MgBeSe2 (I-42d) / DFT-r2SCAN / electron mass (in the ab plane) 0.36 m_e / electron mass (along c) 0.49 m_e
RbIrS2 (R3m) / DFT-r2SCAN / energy above hull 6 meV/atom / cohesive energy 4.28 eV/atom / density 6.68 g/cm³ / formation energy with spin-orbit coupling -0.835 eV/atom
NbIrSi (Pnma) / DFT-HSE06 / calculated band gap with spin-orbit coupling 0.00 eV
Rb3Pm2HoSe6 (C2/m) / DFT-HSE06 (remark: 4f levels left out) / calculated least direct gap 3.13 eV
C2H8AuClN4S2 (C2/c) / r2SCAN+rVV10 / energy of formation -0.3 eV/atom
CaAgCu2F8 (I-4) / r2SCAN+U / field gradient Vzz (Ag) -28.7 ×10²¹ V/m² / field gradient's asymmetry (Ag) 0.00 / field gradient Vzz (Ca) 3.93 ×10²¹ V/m² / field gradient's asymmetry (Ca) 0.00 / quadrupole coupling size (Ca) 3.88 MHz / highest NQR line (Ca) 0.831 MHz
TiIr2Pt (P4/mmm) / DFT-r2SCAN / mean Bader basin volume (Ti) 8.4 Å³ / mean Bader basin volume (Ir) 16.5 Å³ / mean Bader basin volume (Pt) 16.5 Å³
ordered Sr0.5Ca0.5ZnGe (P-3m1) / DFT-r2SCAN / reflectance (450 nm) 47 % / reflectance (550 nm) 57 % / reflectance (633 nm) 58 % / reflectance (650 nm) 57 %
Li2Pt (P6/mmm) / DFT-r2SCAN / permittivity at 633 nm (ε1) 5.1 / permittivity at 633 nm (ε2) 8.6
Sc2Ti2Sn2N (I4/mmm) / DFT-r2SCAN / net moment 0.0 μB/atom
CuInGeS4 (I-4) / r2SCAN+SOC / valence spin splitting 0.00 meV / valence spin splitting coefficient α 0.07 eV Å / conduction spin splitting 0.00 meV
ordered TiMnIrGa0.5Al0.5 (C222) / DFT-r2SCAN / electrons per atom (filled shells, Ti 3d) 2.9 / band centre from the valence band top (filled shells, Ti 3d) -2.43 eV / electrons per atom (filled shells, Mn 3d) 5.6 / band centre from the valence band top (filled shells, Mn 3d) -3.05 eV / electrons per atom (filled shells, Ir 5d) 8.0 / band centre from the valence band top (filled shells, Ir 5d) -3.52 eV
Nb3Fe8Pt (P3m1) / DFT-r2SCAN / energy of formation -0.1 eV/atom
Hg2GeS (R3m) / r2SCAN+rVV10 / field gradient Vzz (Ge) -9.46 ×10²¹ V/m² / field gradient's asymmetry (Ge) 0.00 / quadrupole coupling size (Ge) 44.8 MHz / highest NQR line (Ge) 7.47 MHz / field gradient Vzz (S) -1.64 ×10²¹ V/m² / field gradient's asymmetry (S) 0.01
LiAgCl2 (I-42d) / DFT-r2SCAN / field gradient Vzz (Li) -0.006 ×10²¹ V/m² / field gradient's asymmetry (Li) 0.00 / quadrupole coupling size (Li) 0.0058 MHz / highest NQR line (Li) 0.0029 MHz / field gradient Vzz (Ag) 2.23 ×10²¹ V/m² / field gradient's asymmetry (Ag) 0.00
BiCrS2 (P2_1/m) / r2SCAN+rVV10 / largest spin moment within a sphere 2.68 μB
In3Ga2Bi (Pn-3m) / DFT-r2SCAN / states at Fermi level with spin-orbit coupling 0.59 per eV per atom
ordered LaNi2In0.5Al0.5 (P-3m1) / DFT-r2SCAN / resistivity times mean free path along worst axis 18.0 ×10⁻¹⁶ Ω m²
La5Ni6In11 (Cmmm) / DFT-r2SCAN / volume 22 Å³/atom
Hf2Te3 (R-3) / r2SCAN+rVV10 / shear modulus 40.3 GPa / Young's modulus 99.4 GPa / Poisson ratio 0.23 / density 8.91 g/cm³ / hydrostatic bulk modulus 61.8 GPa / universal anisotropy index 0.52
HfPd9Bi2 (P4/mmm) / DFT-r2SCAN / states at the Fermi level per eV per atom of its element (Hf 5d) 0.45 / states at the Fermi level per eV per atom of its element (Pd 4d) 0.42 / states at the Fermi level per eV per atom of its element (Bi 6s) 0.054 / states at the Fermi level per eV per atom of its element (Bi 6p) 1.17
PbPuBr6 (C2/m) / r2SCAN+rVV10 / other spins edge below the valence band top 0.36 eV / other spins edge above the conduction band bottom 1.18 eV
La2ZnGe3 (Fmmm) / DFT-r2SCAN / reflectance (450 nm) 42 % / reflectance (550 nm) 47 % / reflectance (633 nm) 50 % / reflectance (650 nm) 52 %
ordered Hf0.5Zr1.5Ag (P4mm) / DFT-r2SCAN / absorption of a small sphere in water (400 to 700 nm) 13 μm²/μm³ / absorption of a small sphere in water (700 to 1350 nm) 4.4 μm²/μm³
Na3Ce2AgSe6 (C2/m) / r2SCAN+rVV10 / calculated least direct gap 0.81 eV
Cs2TaI4Cl2 (C2/m) / r2SCAN+rVV10 / electron mass (at 13° from a) 3.1 m_e / electron mass (at 13° from the normal to the ab plane) 4.8 m_e / electron mass (along b) 8.2 m_e
Zn3Ga3Al2 (P-1) / DFT-r2SCAN / states at the Fermi level per eV per atom of its element (Zn 3d) 0.013 / states at the Fermi level per eV per atom of its element (Ga 4s) 0.11 / states at the Fermi level per eV per atom of its element (Ga 4p) 0.32 / states at the Fermi level per eV per atom of its element (Al 3p) 0.21
PdCu4Zn5 (P4/mmm) / DFT-r2SCAN / nearest neighbours (Cu–Zn) 2.53 Å / nearest neighbours (Pd–Zn) 2.62 Å
Rb(H2SeO3)(HSeO3) (P2_12_12_1) / DFT-r2SCAN / energy above hull 0.0 meV/atom / cohesive energy 3.58 eV/atom / density 3.42 g/cm³
CrVO4 (C2/m) / r2SCAN+U / electron density of states mass 4.9 m_e / effective density of conduction states at 300 K 2.8e+20 per cm³ / distance to the next conduction band of its spin 0.17 eV / distance to the conduction bottom of the other spin 0.16 eV / hole mass 1.2 m_e / hole density of states mass 1.3 m_e
CsSnF3 (Pnma) / DFT-r2SCAN / electrons per atom (filled shells, F 2p) 5.7 / band centre from the valence band top (filled shells, F 2p) -3.48 eV
Sc3AgN (P4/mbm) / DFT-r2SCAN / unscreened plasma energy of free electrons 1.72 eV / least unscreened plasma energy over polarisations 1.62 eV / lowest plasmon 12.17 eV / sunlight absorbed by an opaque piece 55 % / daylight through a 10 nm film 32 % / width of hyperbolic range 0.00 eV